We ran BLYP on RuNiZn2 (P4/mmm) and found that its E_form is -0.03 eV/atom. When ordered WZrS3.5Se0.5 (P3m1) is calculated with DFT (LDA) (remark: doubtful: it includes the strain energy of another functional's geometry), the E_form is -1.13 eV/atom.